First-principles data

Ni3Sb4 [C2/m], at 7.5 GPa by SCAN+rVV10 → density of states within about 0.2 eV of the Fermi level 0.440 states/eV per atom
TiPt2Al5 [I4/mmm], under uniaxial strain of +2.4% in the [100] direction, other dimensions fixed by HSE06 hybrid DFT → density of states within about 0.2 eV of the Fermi level 0.261 states/eV per atom, energy relative to the unstrained cell 5.716 meV/atom, uniaxial stress, positive in tension 4.971 GPa
TiNbN2 [P4/mmm], (001) biaxial strain, ε∥ = +1.6%, ε⊥ = 0 by HSE06 hybrid DFT → density of states within about 0.2 eV of the Fermi level 0.344 states/eV per atom, mean Fermi velocity 10.57 10⁵ m/s, mean in-plane stress, positive in tension 12.41 GPa
NaAlSi [P4/nmm], (001)-plane biaxial strain: +2% by PBEsol+D3(BJ) → density of states within about 0.2 eV of the Fermi level 0.142 states/eV per atom, energy relative to the unstrained cell 5.233 meV/atom, mean in-plane stress, positive in tension 2.158 GPa